Simulation summary

- Mn₃FeBC₃ in Pm: DFT-LDA calculated VBM–CBM gap 0.00 eV
- BaIrPtGa2 in P4/nmm: HSE06 hybrid DFT calculated VBM–CBM gap 0.00 eV
- BaCu₂Al in P6₃/mmc: r2SCAN meta-GGA calculated VBM–CBM gap 0.00 eV
- AuAl in P6₃/mcm: HSE06 hybrid DFT calculated VBM–CBM gap 0.00 eV [expt.: AuAl (phase not stated): band gap 0 eV (metallic, no gap)]
- Mo₃MnAl₂C₂ in Cm: BEEF-vdW calculated VBM–CBM gap 0.00 eV
- HgB₂C₈N₈ in P-3m1, isolated sheet, 1 layer: r2SCAN+D3(BJ)+SOC calculated VBM–CBM gap 5.23 eV
- ordered Zn₁.₅Cd₁.₅BPO₇ in P1: HSE06 hybrid DFT calculated VBM–CBM gap 4.51 eV
- MoCr (110) in Pm-3m, 12.7 Å film: HSE06 hybrid DFT calculated VBM–CBM gap 0.00 eV